{"formula": "Y in place of Hf at the 180° domain wall on (010) in polar orthorhombic (Pca21) Hf0.5Zr0.5O2", "case": "with the tetragonal pattern kept and the polar layers in register, cations ordered in planes that alternate along c, at -2% biaxial strain across the polar axis, charge -1, defect at (0, 0, 0) of the non-polar parent's cell, one defect per 53 Å² of wall", "xc": "r2SCAN on r2SCAN+rVV10 geometries", "remark": "not checked against measurements; the periodic cell distorts the wall's potential step; uncorrected for its images' field, which can attract the wall", "size of its energy difference between the two domains [eV]": 0.014}
{"formula": "paired Al_Hf and V_O at the 180° DW on (110) in o-Hf0.5Zr0.5O2 (Pca2_1)", "case": "tetragonal pattern inverted, polar layers in registry, alternating-layer cation order along c, q = +1, defect sites (0, 0, 0) and (0.25, -0.25, -0.25) in the nonpolar reference cell, 3-coordinate O site, 1 complex per 74 Å² of DW", "xc": "LDA on r2SCAN+rVV10 geometries", "remark": "not checked against measurements; uncorrected for its images' field, which can attract the wall; the defect changes its form as the wall passes", "size of its energy difference between the two domains [eV]": 0.634}
{"formula": "paired Y_Zr and V_O at the 180° DW on (010) in o-ZrO2 (Pca2_1)", "case": "no sign change of the tetragonal order parameter at the wall, polar sheets in register, charge +1 defect at (x, y, z) = (0, 0, 0) and (0.25, -0.25, 0.25) of the nonpolar parent cell, 3-fold O site, one such defect every 54 Å² of wall", "xc": "r2SCAN on r2SCAN+rVV10 geometries", "remark": "not checked against measurements; the defect's form is only metastable; uncorrected for its images' field, which can attract the wall", "size of its energy difference between the two domains [eV]": 0.025}
{"formula": "V_O at the 180° (010) domain wall in orthorhombic Pca2_1 HfO2", "case": "with the tetragonal pattern kept and the polar layers in register, at -1% biaxial strain across the polar axis, charge +2, defect at (0.25, 0.25, 0.25) of the non-polar parent's cell, 4-fold O site, one defect per 53 Å² of wall", "xc": "LDA on r2SCAN+rVV10 geometries", "remark": "not checked against measurements; uncorrected for its images' field, which can attract the wall", "size of its energy difference between the two domains [eV]": 0.003}
{"formula": "paired Al_Hf and V_O at the 180° DW on (100) in o-HfO2 (Pca2_1)", "case": "with the tetragonal pattern reversed and the polar layers in register, charge +1, defect at (0, 0, 0) and (0.25, -0.25, -0.25) of the non-polar parent's cell, 3-fold O site, one defect per 51 Å² of wall", "xc": "HSE06 on r2SCAN+rVV10 geometries", "remark": "not checked against measurements; the defect partly reverses its neighbours; the defect changes its form as the wall passes; uncorrected for its images' field, which can attract the wall", "size of its energy difference between the two domains [eV]": 0.659}
{"formula": "paired La_Hf and V_O at the 180° DW on (100) in o-HfO2 (Pca2_1)", "case": "no sign change of the tetragonal order parameter at the wall, polar sheets in register, charge +1 defect at (x, y, z) = (0, 0, 0) and (0.25, -0.25, 0.25) of the nonpolar parent cell, 3-fold O site, one such defect every 51 Å² of wall", "xc": "LDA on r2SCAN+rVV10 geometries", "remark": "not checked against measurements; the defect changes its form as the wall passes; the defect's form is only metastable; uncorrected for its images' field, which can attract the wall", "size of its energy difference between the two domains [eV]": 0.547}